We ran r²SCAN on GeSi2C2Sn (space group Imm2) (at 6 GPa) and found that its atomic volume is 14.4 Å^3/atom.
When InGa₂Al₂Sb₅ (space group Imm2) is calculated with MACE-MPA-0 (machine-learned potential), the atomic volume is 31.0 Å^3/atom.